Computed values

r²SCAN+U gives a neutral vacancy on the O sublattice in Cs9 Fe2 K3 O24 W4 (P-3m1, trigonal) a change in net magnetic moment per vacancy of 0.00 μB.
r²SCAN+rVV10 gives Sr2MgCl6 (P-3) a ρ$_{calc}$ of 3.25 g/cc and a cohesive energy of the solid of 4.17 eV atom⁻¹.
r2SCAN gives Mg3 Mo6 O16 Rb2 (P-3m1, trigonal) a cell volume per atom of 13 A^3/atom.
r²SCAN+rVV10 predicts that the (121) surface of Dy1 S3 Sc1 (Pnma, orthorhombic) (remark: 4f levels left out) has an ionization potential of 6.2 eV.
r2SCAN gives B6 Cr1 Ti2 (P6/mmm, hexagonal) a cell volume per atom of 8 A^3/atom.
r2SCAN predicts that Co3 Si1 (Fm-3m, cubic) has a cell volume per atom of 11 A^3/atom.
r²SCAN+rVV10 gives K2 Na1 Se4 V1 (Fddd, orthorhombic) a ρ$_{calc}$ of 3.20 g/cc, a ΔE vs. competing phases of 37 meV per atom and a cohesive energy of the solid of 3.50 eV atom⁻¹.
HSE06 gives Al7 In2 P9 Zn2 (Imm2, orthorhombic) a calculated min. direct gap of 1.43 eV.
r2SCAN predicts that O11 Ta2 Te2 (P2$_1$/c, monoclinic) has a calculated band gap of 1.9 eV.
r2SCAN predicts that Ag4PbHgZn4(AsO4)6 (C2) has a G-modulus of 31 GPa and an elastic modulus (E) of 86 GPa.
r2SCAN gives In1 Ir1 Li1 Ta1 (F-43m, cubic) a ρ$_{calc}$ of 13.04 g/cc and a cohesive energy of the solid of 5.26 eV atom⁻¹.
r2SCAN gives a neutral vacancy on the Mn sublattice in Al5 Mn7 Ni8 (I4/mmm, tetragonal) (in the manganese-rich limit) a defect formation enthalpy ΔH$_f$ of 1.3 eV.
r2SCAN gives the (10-11) surface of CuTiSe2 (R3m) a surface energy per unit area of 0.5 J/m2.
r²SCAN+rVV10 gives Cs2 Hg1 Se2 (Pbam, orthorhombic) an E$_{form}$ of -1.0 eV atom⁻¹.
r2SCAN gives Al1 Si6 (P-3m1, trigonal) an E$_{form}$ of 0.1 eV atom⁻¹.
r²SCAN+rVV10 predicts that Ga18 Ni8 Pt1 S36 (C2/m, monoclinic) has an E$_{form}$ of -0.7 eV atom⁻¹.
r2SCAN predicts that the (111) surface of Cu1 Ni12 Ta1 Zn2 (I4/mmm, tetragonal) (remark: on (111), next to Ni and Ta) has a DFT-r2SCAN reaction barrier for N$_2$ dissociation starting from the free molecule and clean surface of 0.69 eV, a ΔE‡_diss(N$_2$*, r²SCAN) of 1.43 eV, an E$_{TS}$ for N$_2$ dissociation in r2SCAN of 0.69 eV and a r²SCAN co-adsorption energy of adjacent N$_2$ fragments of 0.58 eV.
HSE06 gives VF$_5$ (vanadium(V) fluoride) (P1, triclinic) a calculated band gap of 4.9 eV.
r²SCAN+rVV10 gives B7 Ba1 Ir4 K1 N7 Pt2 Te12 Tl1 (P3, trigonal) a cell volume per atom of 22 A^3/atom.
r2SCAN predicts that C3 N6 Sn2 (R-3c, rhombohedral) has a magnetization M of 0.0 μB/atom.
DD-r²SCANH with spin-orbit coupling gives F8 Ga3 (C2/m, monoclinic) an E$_g$^dir − E$_g$ (DD-r2SCANH) of 0.17 eV.
r2SCAN gives La2 O6 U1 (P2$_1$2$_1$2$_1$, orthorhombic) a bulk modulus of 111 GPa.
r²SCAN+U predicts that La3AcTi4O14 (R-3m) has a magnetization M of 0.0 μB/atom.
r²SCAN+rVV10 predicts that the (111) surface of In2 Pd1 Pt1 (Fm-3m, cubic) has a surface energy per unit area of 1.2 J/m2.
r²SCAN+rVV10 predicts that Cd14 Te16 Ti1 (P-42$_1$m, tetragonal) has a G-modulus of 12 GPa and an elastic modulus (E) of 33 GPa.
r2SCAN predicts that YWN3 (Pnma) has a ρ$_{calc}$ of 7.04 g/cc, a ΔE vs. competing phases of -154 meV per atom and a cohesive energy of the solid of 6.51 eV atom⁻¹.
r²SCAN+rVV10 predicts that the (100) surface of Sr (Fm-3m) has a surface energy per unit area of 0.4 J/m2.
r2SCAN gives the (10-11) surface of C4 Nb1 Ta1 Ti2 (P6$_3$mc, hexagonal) a surface energy per unit area of 2.5 J/m2.
r²SCAN+rVV10 predicts that La1 Se4 Y3 (P6$_3$/mmc, hexagonal) has a G-modulus of 38 GPa and an elastic modulus (E) of 99 GPa.
r2SCAN gives Ag6 Bi1 F36 V5 (C2/m, monoclinic) (spin-paired calculation) a cell volume per atom of 16 A^3/atom.
r2SCAN predicts that Al13 Ti7 (P4/mmm, tetragonal) (spin-paired calculation) has a calculated band gap of 0.0 eV.
r2SCAN predicts that Li3Mn3O8 (P4332) has a magnetization M of 0.6 μB/atom.